Computed values

## hexagonal MoTe2 (0001)/ZnV2O6 (10-1), fit 2
r2SCAN+rVV10 results
work of separation (WoS): 0.360 J m-2
shortest interfacial contact distance: 3.22 Å
interfacial dipole: -0.569 eV

## SrCl2 (111) deposited on RuGa2 (010)
r2SCAN+rVV10 with HSE06 band edges results
VBO (SrCl2 relative to RuGa2): -4.20 eV
CBO (SrCl2 relative to RuGa2): 1.86 eV

## Ru (0001)/Re (0001)
r2SCAN+rVV10 results
work of separation (WoS): 6.54 J m-2
shortest interfacial contact distance: 2.67 Å
ΔΦ (Ru relative to Re): -0.0421 eV

## LiF (100) deposited on Sc2S3 (111)
r2SCAN+rVV10 with HSE06 band edges results
VBO (LiF relative to Sc2S3): -4.34 eV
CBO (LiF relative to Sc2S3): 5.58 eV

## RbCl (100) deposited on AgYTe2 (100)
r2SCAN+rVV10 with HSE06 band edges results
VBO (RbCl relative to AgYTe2): -1.24 eV
CBO (RbCl relative to AgYTe2): 3.62 eV

## Hg0.6875Mg0.3125Te/Hg0.375Cd0.625Se0.625Te0.375 on CdTe(001)
HSE06 + SOC results
CBO (Hg0.375Cd0.625Se0.625Te0.375 relative to Hg0.6875Mg0.3125Te): -0.264 eV
VBO (Hg0.6875Mg0.3125Te relative to Hg0.375Cd0.625Se0.625Te0.375): 0.132 eV
calculated band gap Eg of Hg0.6875Mg0.3125Te: 0.524 eV
calculated band gap Eg of Hg0.375Cd0.625Se0.625Te0.375: 0.393 eV

## Ba2HfTiO6 (Fm-3m), partner: Ag(001)
r²SCAN results
r²SCAN adhesion energy per unit area on silver (001): 0.72 J m-2
r2SCAN wetting ratio with Ag(001): 0.36

## MgI2 (0001)/SnSe (100) [Pnma]
r2SCAN+rVV10 results
work of separation (WoS): 0.242 J m-2
shortest interfacial contact distance: 3.74 Å
interfacial dipole: -0.170 eV

## Ta (110)/A15 W (110)
r2SCAN+rVV10 results
work of separation (WoS): 5.68 J m-2
shortest interfacial contact distance: 2.59 Å
ΔΦ (Ta relative to W): 0.729 eV

## La2NBr (R-3m)
r2SCAN+rVV10 results
mass density: 6.69 g/cc
decomposition energy ΔEd (compound minus competing phases): 7 meV atom⁻¹
crystal binding energy relative to isolated atoms: 5.42 eV per atom
N(EF): 0.27 per eV per atom

## CaCdZrTiO6 (P4_2)
r²SCAN results
net spin moment: 0.00 μB per atom

## TeO3 (Pnnm)
r2SCAN+rVV10 results
net spin moment: 0.00 μB per atom

## KBr (100)/Tl2PtCl6 (100)
r2SCAN+rVV10 results
work of separation (WoS): 0.179 J m-2
shortest interfacial contact distance: 3.42 Å
interfacial dipole: -0.322 eV

## Pm-3m BaNbO3(100) on Fm-3m Ar(100)
r2SCAN+rVV10 results
shortest interfacial contact distance: 2.98 Å
interfacial dipole: 0.789 eV

## I-42d AgInSe2(110) on Fm-3m CsF(110)
r2SCAN+rVV10 with HSE06 band edges results
VBO (AgInSe2 relative to CsF): 3.00 eV
CBO (AgInSe2 relative to CsF): -3.46 eV

## Ag (111)–MgCO3 (10−14) interface
r2SCAN+rVV10 with HSE06 band edges results
electron Schottky barrier: 2.73 eV